1. α-Al₂O₃, H interstitial defect next to a C-for-O substitution, charge 0, C1 symmetry, local vibrational mode: the 2nd highest of 2, a bend or wag of H across its bond to C: r²SCAN harmonic wavenumber 1187 cm-1
2. a-SiO₂ (4.1 OH/nm²), band of the O-H stretch of hydrogen-bonded OH bonded to Si (the lower in wavenumber of 2 such; one mode per cell) at the reacting site before the step O-H* + Hf(NEtMe)4 → O-Hf(NEtMe)3* + HNEtMe, lateral cell size 1.5 nm²: r2SCAN+rVV10 (remark: such values missed their lab check in r2SCAN+rVV10; one small patch, and a learned potential made the glass) harmonic wavenumber 3443 cm-1, harmonic wavenumber with D in place of H 2510 cm-1
3. diamond cubic Si (space group Fd-3m), substitutional Ge next to substitutional B, charge -1, C3v symmetry, local vibrational mode: the highest of 2, 2-fold degenerate: HSE06 at r2SCAN's lattice harmonic wavenumber (64-site cell, one k-point) 642 cm-1
4. 4H-SiC, H interstitial defect, 4H polytype, charge +1, Cs symmetry, local vibrational mode: the 3rd highest of 3, mostly of atoms other than the defect's H, in a phonon gap: RPBE at r2SCAN's lattice (remark: its lab check passed, but had no case like this) harmonic wavenumber 664 cm-1